Computed values

When the reaction Mo(cht)(CO)3 → Mo(cht)(CO)2* + CO* (and then CO leaves to the gas; Mo(cht)(CO)3 = tricarbonyl(cycloheptatriene)molybdenum) at a full inhibitor layer of pyridine (bound by pyridine → C5H4N* + ½ H2; 4.5 per nm²), less one molecule per cell, on bare TiN(100) (1.78 nm² cell) is calculated with optB88-vdW//r²SCAN+rVV10 (remark: not checked against measurements; a spectator ligand has slipped on or left its metal; an unconfirmed saddle), the transition-state energy (relative to the separated reactants) is 1.09 eV and the shift of the transition-state energy by the inhibitor (inhibited less uninhibited surface, each at its best site) is 1.94 eV.